Co substituting for Mg (Co_Mg) in rock-salt MgO (total magnetic moment 2 μB for q = +1 and 3 μB for q = 0, metastable configuration at q = +1) was studied in DFT-r2SCAN (remark: a lower electronic state was found; such values missed their lab check), where its Franck–Condon relaxation energy in charge state +1 after a vertical transition from charge state 0 equals 1.15 eV, its S_HR in charge state +1, from the geometry of charge state 0 equals 17, its effective vibrational energy ħΩ of the charge +1 state along the +1/0 configuration coordinate equals 59 meV, its Franck–Condon relaxation energy in charge state 0 after a vertical transition from charge state +1 equals 1.37 eV, its S_HR in charge state 0, from the geometry of charge state +1 equals 20 and its effective vibrational energy ħΩ of the charge 0 state along the +1/0 configuration coordinate equals 62 meV.

the reactant complex of the gas-phase reaction CoCp(CO)2 + Si(OH)(OSiH3)3 → Co(OH)(CO)2 + Si(OSiH3)3(cyclo[CHCHCHCHCH]) (singlet; second reactant: a molecular model of a lone silanol; surface modeled: silica) was studied in ωB97X-D3(BJ), where its length of the Co–C bond that is cleaved in the reaction equals 2.05 Å, its MBO of the Co–C bond that breaks in the reaction equals 2.18, its length of the Si–O bond that is cleaved in the reaction equals 1.62 Å, its MBO of the Si–O bond that breaks in the reaction equals 1.35, its d(Co–O) for the bond formed by the reaction equals 3.34 Å and its Mayer bond order for the cobalt–oxygen bond established in the course of the reaction equals 0.00.

An In atom (with a share of the trapped electrons; neighbours O at 2.17, 2.23, 2.32 and 2.55 Å; nearest metal In at 2.86 Å; 4.03 Å from the defect) at an O vacancy holding one H (charge -1; as H on metal; the missing O was bonded to 3 Ga; nearest metals Ga at 1.9 Å, Ga at 2.1 Å, Ga at 2.4 Å, Ga at 2.7 Å and Ga at 3.4 Å) in amorphous In-Ga-O with In:Ga = 1:2 was studied in HSE06 ΔSCF on r2SCAN geometries (remark: not checked against measurements; a learned potential made the glass; it may ionize in a larger cell; metals trap two of the electrons, and in HSE06 such forms are almost never as stable as charge +1; without the cell's charged background, about 0.2 eV higher per unit of positive charge), where its indium 3d core-level binding energy minus its mean value in the film without defects equals -0.61 eV.

Within PBEsol on HSE06 geometries, N substituting for O neighboring N substituting for O (N_O–N_O) in bixbyite In2O3 (charge +2, spin 1, about C2 symmetry, nucleus: N with 1 N at 1.29 Å and 3 In at 2.25 to 2.47 Å, part of the defect and with the most spin, mean of 2 alike) is found to have a ¹⁴N Fermi contact hyperfine constant of 6.87 MHz, a dipolar hyperfine coupling T of ¹⁴N (A∥ = A_iso + 2T) of -9.85 MHz, a ¹⁴N quadrupole coupling constant e²qQ/h of 0.70 MHz and a spin-up minus spin-down electron count in the atom's Voronoi cell of 0.771 electrons.

N diffusion along the coincidence interface of Ru(0001) with O-terminated α-quartz SiO2(0001) (matched at 13:4 surface cells, rotated by 13.9°, SiO2 strained by -0.9% and -0.9%) was studied in RPBE (remark: the same calculation in r2SCAN missed its lab check; an idealized interface; some host atoms leave their sites in the lowest form), where its activation energy for diffusion along [2-1-10] (including any defect formation energy) equals 2.04 eV, its activation energy for diffusion along [01-10] (including any defect formation energy) equals 2.04 eV, its activation energy in the easiest direction minus the bulk value equals 1.17 eV and its Q_gb,min − Q_bulk + E_seg equals -0.66 eV.

A surface O atom (bonded to Si, and to W of the adsorbate; 0.1 Å above the adsorbate-free surface's top heavy atom) beside the adsorbed product of the step O-WF5* + AlMe3 → O-WMeF4* + AlMe2F (earlier: WF6 binds at O-H and loses F as HF) on hydroxylated α-cristobalite SiO2(101) (single silanols, 4.9 OH/nm²) (at a coverage of 0.61/nm²) was studied in PBEsol ΔSCF on r2SCAN+rVV10 geometries (remark: its lab check passed, but had no case like this; the product may have lower forms), where its O 1s binding energy (referenced to the vacuum level of the adsorbate-free surface, calibrated to one measured line) equals 538.44 eV and its O 1s core-level shift with respect to the substrate line equals 0.50 eV.

Within r2SCAN+rVV10, the reaction O-H* + SiH2Me2 → O-SiHMe2* + H2 (first ligand exchange) on hydroxylated m-HfO2(-111) slab carrying 2.3 terminal OH and 2.3 bridging OH groups per square nanometre (cell area 1.31 nm²) (remark: other bonds change too) is found to have a zero-point energy correction to the activation barrier from the adsorbed state of -0.13 eV, a ZPE(TS) − ZPE(separated reactants) of -0.08 eV and a ΔZPVE from isolated reactants to isolated products of -0.18 eV.

Within DFT-PBEsol, interstitial F at the coincidence interface of C54 TiSi2(001) with N-terminated wurtzite AlN(000-1) (interfacial area of 0.79 nm² per solute, 4:9 surface-cell matching, rotated 0.1°, strains of 2.5% and 1.9% applied to AlN, a the shortest and c the longest lattice axis) (remark: the same calculation in r2SCAN missed its lab check; an idealized interface, with no sites tried inside the AlN; the fracture surfaces are metastable; a lower, rearranged form on a fracture surface isn't counted; the conductor would break within itself first) is found to have a Rice-Wang strengthening energy per solute atom (positive = strengthening, negative = embrittling), solute remaining on the TiSi2 surface of -2.07 eV.